First-principles data

NiIr2F9 (space group P321, #150) (at 300 kelvin) was studied in r²SCAN+U, where its Λ_median of heat-carrying phonons equals 23 nm, its v_median of heat-carrying phonons equals 2.6 km/s and its median τ of heat-carrying phonons equals 8.9 ps.